## RbSbO2 (space group C2/c, no. 15)
r2SCAN results
formation energy: -1.63 eV/atom

## Ga3PSb2 (space group P3m1), at 2 GPa
PBEsol results
DOS near EF (about ±0.2 eV): 0.045 states/eV per atom

## ordered Ga0.25Al0.75P0.75Sb0.25 (space group P3m1, no. 156)
HSE06 results
softest optical mode frequency at q = 0 (negative if unstable): 55.25 cm⁻¹

## BaSe (space group R3m, no. 160)
PBEsol results
softest optical mode frequency at q = 0 (negative if unstable): 66.16 cm⁻¹
isotropic average of the lattice thermal conductivity tensor at 300 K: 3.347 W/m·K
κph(300 K) perpendicular to the c axis: 3.334 W/m·K
c-axis phonon thermal conductivity κph at T = 300 K: 3.372 W/m·K
average lattice thermal conductivity of the isotopically pure crystal at 300 K: 3.389 W/m·K